Calculated properties

gas-phase reaction Hf(MeCp)2(CH3)2 + SiH(NH2)3 → HfH(MeCp)2(CH3) + Si(CH3)(NH2)3, second reactant: a molecular model of a hydride on nitride; surface modeled: silicon nitride
functional: PW6B95-D3(BJ)//ωB97X-D3(BJ)
remark: not checked against measurements
reaction enthalpy at 298 K: -18.4 kJ/mol

the gas-phase ligand exchange Ti(C2H5)2F2 + Zn(C2H5)2 → Ti(C2H5)3F + Zn(C2H5)F
functional: CCSD(T)//ωB97X-D3(BJ)
remark: not checked against measurements
reaction enthalpy at 298 K: 111.3 kJ/mol

gas-phase oxygen transfer Ir(acac)(cod) + N2O → IrO(acac)(cod) + N2, acac: acetylacetonate, cod: 1,5-cyclooctadiene
functional: PBE0-D3(BJ)//ωB97X-D3(BJ)
remark: the same calculation in ωB97M-V missed its lab check on transition metals' reaction enthalpies; strong spin-orbit coupling is left out
reaction enthalpy at 298 K: -0.5 kJ/mol

gas-phase reaction Ru(cyclo[CHCHCHCHN])(EtCp) + Si(O)(OSiH3)3 → Ru(cyclo[C(CHCH3)CHCHCHCH])(cyclo[CHCHCHCHN]) + Si(OH)(OSiH3)3, second reactant: a molecular model of a non-bridging oxygen, which is an Si-O radical; surface modeled: silica
functional: r2SCAN-D4//ωB97X-D3(BJ)
remark: not checked against measurements
reaction enthalpy at 298 K: -137.5 kJ/mol

gas-phase formation of Rh(OOH)Cl2 and HCl from RhCl3 and H2O2 by protonolysis
functional: r2SCAN-D4//ωB97X-D3(BJ)
remark: the same calculation in ωB97M-V missed its lab check on transition metals' reaction enthalpies; a ground state's spin is unsure
reaction enthalpy at 298 K: -18.7 kJ/mol

the gas-phase abstraction GeH4 + O → GeH3 + OH
functional: ωB97M-V//ωB97X-D3(BJ)
reaction enthalpy at 298 K: -75.1 kJ/mol
Gibbs energy of reaction at 100 °C and 1 bar: -88.2 kJ/mol
Gibbs energy of reaction at 200 °C and 1 bar: -91.8 kJ/mol
Gibbs energy of reaction at 300 °C and 1 bar: -95.4 kJ/mol
Gibbs energy of reaction at 400 °C and 1 bar: -98.9 kJ/mol

gas-phase formation of V(CH3O)Cl3 and HCl from VCl4 and CH3OH by protonolysis
functional: CCSD(T)//ωB97X-D3(BJ)
remark: the same calculation in ωB97M-V missed its lab check on transition metals' reaction enthalpies
reaction enthalpy at 298 K: -24.5 kJ/mol

gas-phase formation of WOF3I and SiH2FI from WOF4 and SiH2I2 via ligand exchange
functional: CCSD(T)//ωB97X-D3(BJ)
remark: not checked against measurements
reaction enthalpy at 298 K: -20.6 kJ/mol

gas-phase abstraction Ir(MeCp)(chd) + F → Ir(cyclo[C(CH2)CHCHCHCH])(chd) + HF, chd: 1,3-cyclohexadiene
functional: ωB97M-V//ωB97X-D3(BJ)
remark: this method missed its lab check on transition metals' reaction enthalpies
reaction enthalpy at 298 K: -171.4 kJ/mol
Gibbs energy of reaction at 100 °C and 1 bar: -177.5 kJ/mol
Gibbs energy of reaction at 200 °C and 1 bar: -179.4 kJ/mol
Gibbs energy of reaction at 300 °C and 1 bar: -181.3 kJ/mol
Gibbs energy of reaction at 400 °C and 1 bar: -183.4 kJ/mol

oxidative addition Ru(CO)3(g) + HF(g) → RuHF(CO)3(g)
functional: PW6B95-D3(BJ)//ωB97X-D3(BJ)
remark: the same calculation in ωB97M-V missed its lab check on transition metals' reaction enthalpies
reaction enthalpy at 298 K: -132.5 kJ/mol

the gas-phase abstraction Rh(MeCp)(chd) + Br → Rh(cyclo[CH2CHCHCHCHCH])(MeCp) + HBr, chd: 1,3-cyclohexadiene
functional: ωB97M-V//ωB97X-D3(BJ)
remark: this method missed its lab check on transition metals' reaction enthalpies
reaction enthalpy at 298 K: -19.9 kJ/mol
Gibbs energy of reaction at 100 °C and 1 bar: -34.1 kJ/mol
Gibbs energy of reaction at 200 °C and 1 bar: -38.0 kJ/mol
Gibbs energy of reaction at 300 °C and 1 bar: -42.0 kJ/mol
Gibbs energy of reaction at 400 °C and 1 bar: -45.9 kJ/mol

gas-phase protolysis TiCpCl3 + HCOOH → Ti(HCOO)Cl3 + CpH
functional: PBE0-D3(BJ)//ωB97X-D3(BJ)
remark: the same calculation in ωB97M-V missed its lab check on transition metals' reaction enthalpies
reaction enthalpy at 298 K: 56.8 kJ/mol